r2SCAN run on monoclinic CaAg3C5N5 (No. 6) finished: density = 2.74 g/cm³, cohesive energy = 5.02 eV/atom